Relaxed structures from a DFT study of interstitial Al at the 90° Shockley partial in Si (Fd-3m)

They can include metastable forms and reference structures, such as a clean host or a free molecule. Learned potentials proposed many of the starting structures, and made any amorphous part.

The defect in the dipole's cell (AlSi576, net moment 1 μB), relaxed in r2SCAN:
577
Lattice="18.8433 -18.9121 -0.0004 21.0148 18.9121 -0.0003 0 0 15.3992" pbc="T T T"
Si 16.468 -12.975 0.039
Si 23.089 -12.991 0.042
Si 18.684 -12.195 0.035
Si 25.26 -12.156 0.036
Si 11.928 -9.85 0.03
Si 7.475 -6.659 0.049
Si 9.705 -5.79 0.045
Si 30.719 5.786 0.041
Si 32.948 6.663 0.044
Si 26.254 9.054 0.002
Si 28.493 9.854 0.032
Si 15.166 12.178 0.031
Si 21.756 12.209 0.035
Si 17.343 13.004 0.038
Si 23.972 12.996 0.045
Si 21.019 -16.152 0.094
Si 16.638 -15.331 0.077
Si 9.697 -3.373 0.066
Si 31.768 -2.876 0.112
Si 5.072 -2.75 0.103
Si 38.037 -0.424 0.148
Si 35.419 2.816 0.095
Si 8.652 2.898 0.126
Si 30.712 3.362 0.059
Si 4.35 3.569 0.097
Si 17.251 15.358 0.083
Si 23.877 15.356 0.085
Si 19.442 16.134 0.084
Si 2.496 0.403 0.179
Si 35.792 0.404 0.204
Si 4.75 -0.393 0.252
Al 33.35 1.323 0.363
Si 31.251 -0.604 0.481
Si 9.095 0.62 0.528
Si 11.362 0.629 1.424
Si 29.015 -0.607 1.504
Si 15.739 -0.396 1.694
Si 24.65 0.404 1.725
Si 26.42 -3.588 1.819
Si 13.148 -3.475 1.823
Si 19.895 -3.541 1.832
Si 28.632 -2.898 1.804
Si 15.447 -2.742 1.821
Si 22.129 -2.735 1.826
Si 22.394 -0.385 1.774
Si 17.999 0.395 1.761
Si 18.281 2.745 1.82
Si 24.96 2.748 1.835
Si 11.778 2.911 1.784
Si 27.26 3.48 1.842
Si 13.992 3.598 1.804
Si 20.517 3.551 1.835
Si 14.054 5.937 1.844
Si 15.298 -9.835 1.925
Si 21.948 -9.843 1.918
Si 28.522 -9.793 1.868
Si 17.529 -9.053 1.916
Si 24.143 -9.037 1.909
Si 30.735 -6.779 1.865
Si 17.559 -6.69 1.876
Si 24.16 -6.694 1.872
Si 13.084 -5.857 1.878
Si 19.79 -5.9 1.87
Si 26.364 -5.925 1.852
Si 20.628 5.91 1.87
Si 27.332 5.859 1.887
Si 16.259 6.707 1.866
Si 22.861 6.7 1.881
Si 9.69 6.802 1.861
Si 16.28 9.051 1.905
Si 22.897 9.062 1.918
Si 11.906 9.816 1.868
Si 25.129 9.846 1.931
Si 18.477 9.857 1.916
Si 17.721 -16.145 2.025
Si 19.913 -15.347 2.015
Si 13.096 -12.988 1.981
Si 19.793 -12.992 1.967
Si 15.33 -12.205 1.962
Si 21.99 -12.197 1.961
Si 10.812 -9.029 1.957
Si 10.826 -6.623 1.958
Si 32.914 -5.967 1.962
Si 6.32 -5.889 1.979
Si 32.847 -3.631 2.029
Si 6.249 -3.516 2.016
Si 34.979 -2.74 2.002
Si 8.469 -2.65 2.026
Si 5.447 2.769 2.033
Si 34.204 3.558 2.045
Si 7.574 3.663 2.038
Si 7.512 5.994 1.967
Si 29.592 6.618 1.956
Si 29.609 9.026 1.956
Si 18.441 12.211 1.957
Si 25.108 12.216 1.965
Si 20.642 12.998 1.967
Si 20.545 15.352 2.013
Si 22.74 16.15 2.017
Si 1.43 -0.402 2.098
Si 39.04 0.409 2.09
Si 31.947 2.686 2.059
Si 34.619 -0.376 2.163
Si 5.815 0.422 2.202
Si 8.093 -0.312 2.387
Si 32.248 0.274 2.429
Si 12.373 -0.305 3.419
Si 28.003 0.307 3.485
Si 25.717 -0.396 3.632
Si 14.665 0.406 3.594
Si 25.413 -2.742 3.738
Si 12.025 -2.648 3.74
Si 19.072 -0.399 3.694
Si 21.324 0.409 3.703
Si 14.997 2.75 3.721
Si 17.218 3.54 3.747
Si 10.777 3.76 3.734
Si 18.641 -9.84 3.846
Si 25.226 -9.824 3.839
Si 14.168 -9.051 3.847
Si 20.855 -9.048 3.838
Si 27.423 -9.049 3.795
Si 14.197 -6.669 3.807
Si 20.882 -6.69 3.8
Si 27.42 -6.729 3.781
Si 29.639 -6.051 3.781
Si 16.451 -5.903 3.796
Si 23.095 -5.887 3.793
Si 29.635 -3.747 3.751
Si 16.549 -3.54 3.752
Si 23.193 -3.531 3.756
Si 18.809 -2.751 3.754
Si 28.364 2.648 3.768
Si 21.601 2.76 3.757
Si 23.862 3.547 3.765
Si 17.323 5.897 3.786
Si 23.967 5.91 3.802
Si 10.782 6.065 3.774
Si 13 6.744 3.773
Si 19.537 6.701 3.799
Si 26.222 6.674 3.816
Si 13.002 9.065 3.794
Si 19.57 9.06 3.836
Si 15.198 9.841 3.833
Si 21.786 9.849 3.847
Si 21.022 -16.152 3.948
Si 16.574 -15.343 3.936
Si 16.464 -12.985 3.894
Si 23.088 -12.991 3.892
Si 18.679 -12.2 3.886
Si 25.26 -12.157 3.886
Si 11.927 -9.848 3.882
Si 7.476 -6.659 3.898
Si 9.706 -5.79 3.895
Si 9.697 -3.374 3.915
Si 4.352 3.569 3.948
Si 30.712 5.795 3.898
Si 32.944 6.666 3.905
Si 26.254 9.055 3.852
Si 28.494 9.853 3.881
Si 15.166 12.176 3.879
Si 21.756 12.209 3.886
Si 17.337 13.016 3.88
Si 23.971 12.997 3.894
Si 17.238 15.374 3.928
Si 23.877 15.356 3.936
Si 19.421 16.164 3.936
Si 31.765 -2.889 3.976
Si 5.072 -2.75 3.953
Si 37.951 -0.391 4.008
Si 2.497 0.404 4.03
Si 35.376 2.773 3.97
Si 8.652 2.898 3.976
Si 30.688 3.377 3.961
Si 4.75 -0.393 4.102
Si 35.693 0.421 4.077
Si 31.249 -0.633 4.427
Si 9.095 0.62 4.378
Si 11.362 0.629 5.274
Si 29.008 -0.621 5.352
Si 15.739 -0.396 5.544
Si 22.398 -0.385 5.625
Si 17.998 0.396 5.611
Si 24.656 0.404 5.581
Si 11.779 2.911 5.633
Si 28.521 -9.795 5.718
Si 30.735 -6.783 5.716
Si 17.558 -6.692 5.726
Si 24.159 -6.696 5.722
Si 13.084 -5.856 5.728
Si 19.79 -5.9 5.72
Si 26.363 -5.929 5.703
Si 26.416 -3.593 5.671
Si 13.148 -3.475 5.673
Si 19.896 -3.541 5.683
Si 28.628 -2.91 5.657
Si 15.447 -2.742 5.67
Si 22.13 -2.735 5.678
Si 18.281 2.745 5.67
Si 24.958 2.749 5.688
Si 27.257 3.482 5.7
Si 13.992 3.598 5.653
Si 20.516 3.551 5.685
Si 14.054 5.937 5.693
Si 20.628 5.911 5.72
Si 27.333 5.861 5.738
Si 16.259 6.706 5.715
Si 22.861 6.7 5.731
Si 9.689 6.801 5.711
Si 11.904 9.813 5.718
Si 13.093 -13.013 5.831
Si 19.792 -12.993 5.817
Si 15.321 -12.209 5.812
Si 21.989 -12.198 5.811
Si 15.295 -9.838 5.777
Si 21.947 -9.845 5.768
Si 17.527 -9.054 5.766
Si 10.812 -9.026 5.809
Si 24.142 -9.039 5.76
Si 10.826 -6.621 5.809
Si 32.916 -5.979 5.812
Si 6.32 -5.888 5.828
Si 7.512 5.994 5.817
Si 29.592 6.627 5.813
Si 29.608 9.032 5.808
Si 16.281 9.05 5.753
Si 22.897 9.062 5.768
Si 25.129 9.846 5.78
Si 18.475 9.861 5.762
Si 18.438 12.218 5.801
Si 25.108 12.217 5.814
Si 20.639 13.004 5.813
Si 17.708 -16.141 5.866
Si 19.904 -15.349 5.862
Si 32.858 -3.649 5.882
Si 6.249 -3.516 5.865
Si 34.986 -2.752 5.868
Si 8.469 -2.65 5.876
Si 1.42 -0.4 5.941
Si 39.027 0.411 5.929
Si 31.96 2.657 5.887
Si 5.448 2.768 5.883
Si 34.177 3.53 5.873
Si 7.575 3.662 5.889
Si 20.537 15.36 5.855
Si 22.735 16.152 5.864
Si 34.622 -0.406 6.017
Si 5.816 0.421 6.051
Si 8.093 -0.312 6.237
Si 32.345 0.322 6.218
Si 12.374 -0.304 7.269
Si 28.026 0.308 7.346
Si 14.665 0.407 7.443
Si 19.073 -0.399 7.544
Si 25.735 -0.394 7.484
Si 27.423 -9.047 7.646
Si 20.883 -6.69 7.65
Si 27.423 -6.727 7.631
Si 29.642 -6.048 7.632
Si 16.451 -5.903 7.646
Si 23.096 -5.886 7.643
Si 29.647 -3.743 7.602
Si 16.549 -3.539 7.602
Si 23.197 -3.529 7.607
Si 18.809 -2.751 7.604
Si 25.418 -2.739 7.59
Si 12.025 -2.647 7.59
Si 21.325 0.409 7.553
Si 28.389 2.652 7.612
Si 14.996 2.751 7.571
Si 21.6 2.76 7.608
Si 17.218 3.542 7.597
Si 23.86 3.548 7.616
Si 10.778 3.759 7.584
Si 17.323 5.899 7.636
Si 10.782 6.064 7.624
Si 13 6.742 7.623
Si 19.536 6.703 7.647
Si 13.002 9.062 7.644
Si 16.462 -12.988 7.741
Si 23.089 -12.991 7.741
Si 18.676 -12.201 7.735
Si 25.26 -12.157 7.736
Si 11.929 -9.85 7.731
Si 18.64 -9.841 7.696
Si 25.227 -9.823 7.689
Si 14.168 -9.05 7.697
Si 20.854 -9.048 7.688
Si 7.475 -6.656 7.748
Si 14.197 -6.669 7.657
Si 9.705 -5.788 7.745
Si 30.717 5.793 7.746
Si 23.967 5.91 7.652
Si 26.222 6.676 7.667
Si 32.948 6.664 7.749
Si 19.569 9.063 7.683
Si 26.253 9.056 7.702
Si 15.2 9.835 7.683
Si 21.785 9.851 7.696
Si 28.492 9.858 7.731
Si 15.17 12.167 7.728
Si 21.754 12.211 7.732
Si 17.341 13.005 7.734
Si 23.97 12.997 7.743
Si 21.018 -16.152 7.793
Si 16.562 -15.347 7.78
Si 9.697 -3.373 7.765
Si 31.776 -2.879 7.814
Si 5.071 -2.75 7.801
Si 35.366 2.76 7.799
Si 8.654 2.898 7.825
Si 30.723 3.378 7.773
Si 4.35 3.568 7.796
Si 17.245 15.357 7.783
Si 23.874 15.357 7.783
Si 19.423 16.162 7.786
Si 4.747 -0.393 7.949
Si 37.961 -0.391 7.857
Si 2.492 0.403 7.874
Si 35.708 0.406 7.913
Si 31.33 -0.598 8.197
Si 9.097 0.619 8.227
Si 11.362 0.629 9.124
Si 29.079 -0.602 9.198
Si 15.739 -0.395 9.394
Si 24.66 0.404 9.428
Si 26.433 -3.58 9.52
Si 13.148 -3.474 9.523
Si 19.896 -3.541 9.533
Si 28.648 -2.888 9.504
Si 15.447 -2.741 9.52
Si 22.131 -2.735 9.528
Si 22.401 -0.385 9.473
Si 17.999 0.396 9.461
Si 18.281 2.746 9.52
Si 24.964 2.749 9.534
Si 11.779 2.911 9.484
Si 27.266 3.481 9.541
Si 13.992 3.598 9.504
Si 20.515 3.553 9.535
Si 14.054 5.937 9.544
Si 15.295 -9.839 9.626
Si 21.949 -9.843 9.617
Si 28.522 -9.796 9.567
Si 17.527 -9.055 9.615
Si 24.144 -9.035 9.609
Si 30.736 -6.785 9.565
Si 17.558 -6.692 9.576
Si 24.164 -6.691 9.572
Si 13.084 -5.855 9.578
Si 19.79 -5.9 9.57
Si 26.369 -5.919 9.552
Si 20.627 5.912 9.569
Si 27.334 5.861 9.587
Si 16.259 6.706 9.567
Si 22.861 6.7 9.581
Si 9.689 6.8 9.561
Si 16.281 9.05 9.606
Si 22.897 9.062 9.616
Si 11.905 9.811 9.567
Si 25.129 9.846 9.63
Si 18.477 9.856 9.614
Si 17.708 -16.142 9.708
Si 19.903 -15.348 9.708
Si 13.095 -13.018 9.676
Si 19.793 -12.993 9.665
Si 15.321 -12.21 9.66
Si 21.99 -12.197 9.66
Si 10.812 -9.025 9.656
Si 10.826 -6.621 9.658
Si 32.918 -5.984 9.657
Si 6.319 -5.888 9.678
Si 32.862 -3.656 9.716
Si 6.249 -3.516 9.714
Si 34.99 -2.756 9.716
Si 8.469 -2.65 9.725
Si 31.961 2.657 9.726
Si 5.449 2.768 9.73
Si 34.182 3.523 9.711
Si 7.575 3.662 9.737
Si 7.512 5.993 9.667
Si 29.591 6.63 9.656
Si 29.607 9.034 9.656
Si 18.442 12.21 9.653
Si 25.107 12.217 9.663
Si 20.641 13.002 9.663
Si 20.54 15.358 9.703
Si 22.738 16.151 9.714
Si 1.426 -0.4 9.791
Si 39.037 0.411 9.775
Si 34.645 -0.406 9.859
Si 5.816 0.421 9.898
Si 32.375 0.323 10.038
Si 8.093 -0.312 10.085
Si 12.374 -0.305 11.119
Si 28.027 0.308 11.177
Si 25.735 -0.391 11.333
Si 14.665 0.406 11.293
Si 29.642 -3.753 11.449
Si 25.42 -2.736 11.437
Si 12.024 -2.647 11.44
Si 19.074 -0.398 11.393
Si 21.326 0.41 11.401
Si 14.996 2.75 11.421
Si 17.217 3.541 11.448
Si 10.777 3.76 11.434
Si 18.641 -9.841 11.545
Si 25.226 -9.824 11.538
Si 14.168 -9.05 11.546
Si 20.855 -9.047 11.537
Si 27.422 -9.049 11.495
Si 14.197 -6.669 11.507
Si 20.884 -6.689 11.499
Si 27.42 -6.73 11.48
Si 29.638 -6.056 11.481
Si 16.451 -5.902 11.495
Si 23.097 -5.885 11.492
Si 16.549 -3.539 11.452
Si 23.199 -3.528 11.455
Si 18.809 -2.75 11.453
Si 28.385 2.652 11.459
Si 21.602 2.761 11.456
Si 23.864 3.548 11.463
Si 17.323 5.898 11.487
Si 23.967 5.91 11.502
Si 10.782 6.065 11.474
Si 13 6.743 11.474
Si 19.537 6.702 11.499
Si 26.222 6.674 11.516
Si 13.002 9.064 11.494
Si 19.57 9.06 11.535
Si 15.199 9.839 11.536
Si 21.786 9.848 11.545
Si 21.024 -16.152 11.638
Si 16.57 -15.346 11.625
Si 16.465 -12.987 11.588
Si 23.089 -12.991 11.59
Si 18.679 -12.2 11.584
Si 25.26 -12.157 11.585
Si 11.928 -9.849 11.579
Si 7.475 -6.658 11.599
Si 9.705 -5.789 11.595
Si 9.697 -3.373 11.615
Si 31.775 -2.906 11.647
Si 35.376 2.76 11.64
Si 30.711 3.387 11.6
Si 4.354 3.569 11.643
Si 30.714 5.8 11.589
Si 32.945 6.666 11.591
Si 26.253 9.055 11.551
Si 28.493 9.854 11.582
Si 15.168 12.174 11.581
Si 21.757 12.207 11.58
Si 17.343 13.003 11.585
Si 23.972 12.996 11.593
Si 17.249 15.355 11.628
Si 23.878 15.356 11.631
Si 19.428 16.159 11.635
Si 5.073 -2.75 11.651
Si 37.974 -0.395 11.704
Si 2.501 0.404 11.721
Si 8.652 2.898 11.676
Si 4.753 -0.393 11.798
Si 35.726 0.411 11.754
Si 31.267 -0.638 11.933
Si 9.094 0.619 12.078
Si 29.051 -0.6 13.046
Si 11.361 0.629 12.974
Si 15.739 -0.396 13.243
Si 28.643 -2.889 13.348
Si 22.399 -0.384 13.322
Si 17.999 0.396 13.31
Si 24.656 0.404 13.275
Si 11.778 2.911 13.334
Si 28.522 -9.794 13.417
Si 30.737 -6.781 13.416
Si 17.558 -6.692 13.425
Si 24.163 -6.692 13.421
Si 13.084 -5.856 13.427
Si 19.79 -5.9 13.419
Si 26.367 -5.921 13.401
Si 26.429 -3.582 13.367
Si 13.147 -3.475 13.373
Si 19.896 -3.541 13.382
Si 15.446 -2.742 13.37
Si 22.131 -2.734 13.376
Si 18.282 2.745 13.369
Si 24.962 2.748 13.384
Si 27.264 3.478 13.388
Si 13.991 3.598 13.354
Si 20.517 3.551 13.384
Si 14.054 5.937 13.394
Si 20.628 5.911 13.42
Si 27.334 5.858 13.437
Si 16.259 6.707 13.417
Si 22.861 6.7 13.431
Si 9.69 6.802 13.411
Si 11.906 9.815 13.418
Si 17.726 -16.143 13.545
Si 13.09 -13.011 13.52
Si 19.795 -12.991 13.514
Si 15.322 -12.212 13.506
Si 21.991 -12.196 13.509
Si 15.295 -9.841 13.475
Si 21.95 -9.842 13.467
Si 17.527 -9.055 13.465
Si 10.812 -9.027 13.505
Si 24.145 -9.035 13.458
Si 10.826 -6.622 13.507
Si 32.915 -5.969 13.511
Si 6.32 -5.889 13.529
Si 34.188 3.528 13.549
Si 7.512 5.994 13.517
Si 29.593 6.623 13.506
Si 29.609 9.029 13.508
Si 16.28 9.051 13.456
Si 22.897 9.063 13.467
Si 25.129 9.846 13.48
Si 18.477 9.856 13.465
Si 18.442 12.211 13.504
Si 25.108 12.216 13.514
Si 20.644 12.995 13.511
Si 20.548 15.348 13.546
Si 19.916 -15.346 13.555
Si 32.857 -3.634 13.574
Si 6.249 -3.516 13.565
Si 34.999 -2.762 13.566
Si 8.469 -2.65 13.576
Si 1.44 -0.402 13.639
Si 39.057 0.412 13.612
Si 31.957 2.639 13.557
Si 5.446 2.769 13.581
Si 7.573 3.662 13.588
Si 22.742 16.148 13.564
Si 34.653 -0.409 13.687
Si 32.29 0.253 13.797
Si 5.814 0.422 13.75
Si 8.092 -0.311 13.936
Si 12.373 -0.305 14.969
Si 28.012 0.306 15.026
Si 14.665 0.406 15.143
Si 19.072 -0.399 15.243
Si 25.725 -0.393 15.182
Si 27.424 -9.046 15.345
Si 20.884 -6.688 15.349
Si 27.422 -6.726 15.329
Si 29.641 -6.044 15.33
Si 16.45 -5.903 15.345
Si 23.097 -5.885 15.341
Si 29.638 -3.738 15.297
Si 16.548 -3.54 15.301
Si 23.197 -3.529 15.304
Si 18.808 -2.751 15.302
Si 25.417 -2.739 15.285
Si 12.025 -2.647 15.289
Si 21.324 0.409 15.251
Si 28.375 2.647 15.311
Si 14.997 2.75 15.271
Si 21.602 2.76 15.306
Si 17.218 3.541 15.297
Si 23.862 3.547 15.313
Si 10.777 3.76 15.284
Si 17.323 5.898 15.337
Si 10.782 6.065 15.324
Si 13 6.744 15.323
Si 19.537 6.701 15.349
Si 13.002 9.064 15.344
Si 18.643 -9.837 15.395
Si 25.227 -9.822 15.388
Si 14.168 -9.051 15.396
Si 20.857 -9.045 15.387
Si 14.197 -6.669 15.356
Si 23.966 5.909 15.352
Si 26.222 6.674 15.365
Si 19.57 9.06 15.386
Si 15.198 9.842 15.385
Si 21.786 9.85 15.397
